DFT results

CoHPtV2 (P4/mmm, no. 123) by r²SCAN → atomic volume 10.8 Å^3/atom
Ba2F6OSn (Cc, no. 9) by r²SCAN → shear modulus μ 27.3 GPa, elastic modulus 71.3 GPa, Poisson ratio 0.30, mass per unit volume 5.43 g/cm3, B 59.0 GPa, universal anisotropy 0.96
La5Ga2Ge (I4/mcm) by r²SCAN → ρλ along the worst axis 41.4 ×10⁻¹⁶ Ω m², transport spin polarisation -10 %
AsP3Sc8Te4 (R-3m, no. 166) by r²SCAN → Im ε_inter at ħω = 3 eV 9.0, Im ε_inter at ħω = 5 eV 9.0
Au2SnSr3 (P4/mmm, no. 123) by r²SCAN → volume-specific absorption cross-section σ_abs/V of a small sphere in H₂O (400–700 nm) 35 μm²/μm³, volume-specific absorption cross-section σ_abs/V of a small sphere in H₂O (700–1350 nm) 6.1 μm²/μm³
CoNpI6 (C2/m) by r²SCAN+U+rVV10 → magnitude of m_s(Co) with SOC 2.61 Bohr magnetons, magnitude of m_s(Np) with SOC 2.99 Bohr magnetons
STa2 (Pbcm, no. 57) by r²SCAN → ρλ along the worst axis 67.9 ×10⁻¹⁶ Ω m²
AgP2Pd5 (Immm, no. 71) by r²SCAN → atomic volume 15.7 Å^3/atom
Ce2Sb (I4/mmm, no. 139) by r²SCAN+rVV10 → zz component of the Sb electric-field-gradient tensor in its principal axis system 2.00 ×10²¹ V/m², Sb quadrupolar asymmetry parameter η_Q 0.00, magnitude of C_Q(Sb) 26.3 MHz, Sb NQR frequency ν_NQR (highest line) 7.89 MHz
LaAg2CuF8 (P-1) by HSE06 → calculated spin-resolved band gap (one channel) 4.55 eV
BaCrF8Sn2 (P-1, no. 2) by r²SCAN+U+rVV10 → average chromium spin moment with its induced spin polarisation included 4 Bohr magnetons
AcPb2S6U (R3, no. 146) by r²SCAN+rVV10 → E_form -1.39 eV atom⁻¹
Co2Ga9Sr (P6/mmm, no. 191) by r²SCAN → L* value 83, redness (a*) -1, yellowness (b*) 3, C* (CIELAB color) 4
C8H16Au2N8Ni (C2/m, no. 12) by r²SCAN+rVV10 shifted to the HSE06 gap → long-wavelength index of refraction 1.82, electronic part of the relative permittivity (ε_el) 3.32, refractive index n (λ = 589 nm) 1.89, long-wavelength refractive-index anisotropy 0.129, birefringence at 589 nm 0.194, direct-transition absorption onset at α = 1 × 10⁴ cm⁻¹ 3.17 eV
C8H6BrIN2O3 (P-1) by r²SCAN+rVV10 shifted to the HSE06 gap → direct-transition absorption onset at α = 1 × 10⁴ cm⁻¹ 2.91 eV, calculated onset energy in excess of the band gap E_g 0.09 eV, direct-transition absorption onset at α = 10 × 10⁴ cm⁻¹ 2.99 eV, coefficient of direct absorption for 589 nm light 0.00 per μm, theoretical maximum power conversion efficiency of a 0.5 μm thick solar cell from direct absorption 5.7 %
Ag2Br3Cl (Pm, no. 6) by r²SCAN+rVV10 → Ag 4d projected DOS at the Fermi level (states/eV per Ag atom) 0.40, Br 4p projected DOS at the Fermi level (states/eV per Br atom) 0.57, Cl 3p projected DOS at the Fermi level (states/eV per Cl atom) 0.29
Lu4O12Zr3 (P-1, no. 2) by r²SCAN → bulk modulus B 181 GPa
La2Pd4Al3Ge (P-4m2) by r²SCAN → ħω_p (intraband, unscreened) 4.17 eV, smallest principal Drude plasma energy ħω_p 2.80 eV, first (lowest) plasmon energy 12.31 eV, negative of the ratio of the real to the imaginary part of the permittivity at 633 nm 0.55, solar energy absorption of an opaque layer 36 %, luminous transmittance T_lum for a 10 nm thin film 36 %
C7H13N5 (P-1) by r²SCAN+rVV10 shifted to the HSE06 gap → direct-transition absorption onset at α = 1 × 10⁴ cm⁻¹ 7.00 eV, calculated onset energy in excess of the band gap E_g 0.10 eV, direct-transition absorption onset at α = 10 × 10⁴ cm⁻¹ 7.10 eV, coefficient of direct absorption for 589 nm light 0.00 per μm, theoretical maximum power conversion efficiency of a 0.5 μm thick solar cell from direct absorption 0.0 %
MgO6Pt2 (P-31m, no. 162) by r²SCAN → magnetisation μ_0M 0.24 T, spin polarization P at the Fermi energy -100 %
Br3ClPdRb2 (Amm2, no. 38) by r²SCAN+rVV10 → atomic volume 34.6 Å^3/atom
AsLa3OSb (P21/m, no. 11) by r²SCAN+rVV10 → net spin moment 0.04 μB per atom
B2O6PmRb3 (P-3m1, no. 164) by r²SCAN shifted to the HSE06 gap (remark: 4f levels left out) → direct-transition absorption onset at α = 1 × 10⁴ cm⁻¹ 5.50 eV, calculated onset energy in excess of the band gap E_g 1.13 eV, direct-transition absorption onset at α = 10 × 10⁴ cm⁻¹ 6.70 eV, coefficient of direct absorption for 589 nm light 0.00 per μm, theoretical maximum power conversion efficiency of a 0.5 μm thick solar cell from direct absorption 0.0 %
Cu2Pt5W (I4/mmm, no. 139) by r²SCAN → bulk modulus B 244 GPa
Ag2Br6CeNa (R3, no. 146) by HSE06 → highest Ce on-site moment magnitude within atom-centered spheres 0.99 Bohr magnetons
C14H18BrNOS (P21, no. 4) by r²SCAN+rVV10 → shear modulus μ 4.9 GPa, elastic modulus 12.7 GPa, Poisson ratio 0.31, mass per unit volume 1.53 g/cm3, B 10.6 GPa, universal anisotropy 1.1
Cl12Ti2Tl5 (C2, no. 5) by r²SCAN+U+rVV10 → net spin moment 0.00 μB per atom
YScMg (I4mm) by r²SCAN → E_form -0.03 eV atom⁻¹
Ag2La2Sn (P4/mbm, no. 127) by r²SCAN → ω_p 3.15 eV, r.m.s. Fermi speed 4.15 ×10⁵ m/s, ρ_0λ product 21.6 ×10⁻¹⁶ Ω m², minimum plasma frequency 2.88 eV, maximum plasma frequency 3.28 eV, ρλ product along the best axis 20.2 ×10⁻¹⁶ Ω m²
Nb3RuIr2 (Cmmm) by r²SCAN → real part of the dielectric function at 633 nm 18, imaginary part of the relative permittivity at 633 nm 28
CaAg4Al (Cmmm) by r²SCAN → Ca 3d projected DOS at the Fermi level (states/eV per Ca atom) 0.51, Ag 4d projected DOS at the Fermi level (states/eV per Ag atom) 0.053, Al 3p projected DOS at the Fermi level (states/eV per Al atom) 0.75
La2Fe2B2C (C2/m) by r²SCAN → n(La 5d) per atom summed over filled states 2.1, n(La 4f) per atom summed over filled states 0.2, centroid of the occupied La 4f PDOS (E_F = 0) -2.02 eV, n(Fe 3d) per atom summed over filled states 6.7, centroid of the occupied Fe 3d PDOS (E_F = 0) -2.33 eV, n(B 2p) per atom summed over filled states 2.4